| Compound | Space group | Method | Remark | Formation energy from the elements [eV/atom] |
|---|---|---|---|---|
| HgCdSe2 | R3m | MACE-MPA-0 (machine-learned potential) | - | -0.43 |
| Hf3GeO8 | Pmmm | vdW-DF-cx | - | -3.27 |
| CdPb<sub>3</sub>S<sub>3</sub>Se | Pmmm | r2SCAN+rVV10 | doubtful: it includes the strain energy of another functional's geometry | -0.68 |
| HfS<sub>3</sub>TeZr | P3m1 | rVV10 | - | -1.47 |
| Ag2CdPbS2Se2 | Fmm2 | AM05 | - | -0.20 |
| Zn2Y2Cu2As3P | Cm | HSE06 | - | -0.86 |
| ZrSnS2Te2 | P3m1 | r2SCAN+D3(BJ)+SOC | - | -0.87 |
| B<sub>6</sub>NP<sub>5</sub> | Pmm2 | r2SCAN+D3(BJ)-ATM | - | -0.42 |
| La<sub>2</sub>ZnCu intermetallic | Amm2 | SG4 | - | -0.15 |
| tin germanide Sn<sub>3</sub>Ge<sub>5</sub> | I-42m | vdW-DF3-opt2 | - | 0.15 |
| GeSi<sub>2</sub>Ti<sub>2</sub>V | Cmmm | AM05 | doubtful: it includes the strain energy of another functional's geometry | -0.52 |
| SrIn<sub>5</sub> intermetallic | F-43m | GGA-PBEsol | - | -0.19 |